Computed values

Formula & Case & Functional & Remark & Result \\
\hline
densified amorphous SiO2 & one Cl2 molecule, at one cell's lowest site, centred 2.18 Å from the nearest atom of the undisturbed glass, closest contact Cl to O 2.44 Å, at rest & r²SCAN+rVV10 & the glass is a bond-switching model; for the intact gas, which may also react with the glass & harmonic wavenumber of the guest with the glass held still (highest mode) 560 cm-1; harmonic wavenumber of the guest with the glass held still (2nd highest mode) 240 cm-1; harmonic wavenumber of the guest with the glass held still (3rd highest mode) 180 cm-1; harmonic wavenumber of the guest with the glass held still (4th highest mode) 150 cm-1; harmonic wavenumber of the guest with the glass held still (5th highest mode) 120 cm-1; harmonic wavenumber of the guest with the glass held still (6th highest mode) 110 cm-1 \\
low-k organosilicate glass (SiCOH) with a 2:3 CH3:Si ratio (Si$_{27}$C$_{18}$O$_{45}$H$_{54}$ supercell) & one Cl2 molecule, at one cell's bottleneck, centred 1.96 Å from the nearest atom of the undisturbed glass, closest contact Cl to H 2.62 Å, at the transition state & r²SCAN+rVV10 & the glass is a bond-switching model; for the intact gas, which may also react with the glass; a lower path may be missing & harmonic wavenumber of the guest with the glass held still (highest mode) 550 cm-1; harmonic wavenumber of the guest with the glass held still (2nd highest mode) 140 cm-1; harmonic wavenumber of the guest with the glass held still (3rd highest mode) 120 cm-1; harmonic wavenumber of the guest with the glass held still (4th highest mode) 100 cm-1; harmonic wavenumber of the guest with the glass held still (5th highest mode) 90 cm-1 \\
amorphous Si4O5N2 & one HF molecule, at one cell's bottleneck, in a ring of 6 Si, 3 N and 3 O atoms, centred 2.16 Å from the nearest atom of the undisturbed glass, closest contact H to N 1.48 Å, at the transition state & r²SCAN+rVV10 & a learned potential made the glass; for the intact gas, which may also react with the glass & harmonic wavenumber of the guest with the glass held still (highest mode) 2690 cm-1; harmonic wavenumber of the guest with the glass held still (2nd highest mode) 1070 cm-1; harmonic wavenumber of the guest with the glass held still (3rd highest mode) 1020 cm-1; harmonic wavenumber of the guest with the glass held still (4th highest mode) 410 cm-1; harmonic wavenumber of the guest with the glass held still (5th highest mode) 230 cm-1 \\
a-C:H network whose H atomic fraction is 36% (represented by C$_{96}$H$_{54}$) & one H2O molecule, at one cell's lowest site, centred 2.15 Å from the nearest atom of the undisturbed glass, closest contact H to C 2.06 Å, at rest & r²SCAN+rVV10 & the glass is a bond-switching model; for the intact gas, which may also react with the glass & harmonic wavenumber of the guest with the glass held still (7th highest mode) 250 cm-1; harmonic wavenumber of the guest with the glass held still (8th highest mode) 190 cm-1; harmonic wavenumber of the guest with the glass held still (9th highest mode) 110 cm-1 \\